Calculated properties

Calculations on hexagonal NiTi6P2 in No. 189 with DFT-r2SCAN yield an atomic volume of 15 Å³ per atom.
With DFT-r2SCAN, we obtain for monoclinic Np2CrLi3Se6 in No. 12 an atomic volume of 23 Å³ per atom.
Calculations on orthorhombic AuNb in No. 67 with DFT-r2SCAN yield an atomic volume of 18 Å³ per atom.
With DFT-r2SCAN, we obtain for SrRuO4Cl in P-1 an atomic volume of 19 Å³ per atom.
With DFT-r2SCAN, we obtain for NaTiVS4 in Cm an atomic volume of 20 Å³ per atom.
With r²SCAN+rVV10, we obtain for hexagonal NbSnTe2 in No. 187 an atomic volume of 28 Å³ per atom.
Calculations on Tm2Re3Si5 in P4/mnc with DFT-r2SCAN yield an atomic volume of 16 Å³ per atom.
Calculations on Sr6MgZn2 in Immm with DFT-r2SCAN yield an atomic volume of 41 Å³ per atom.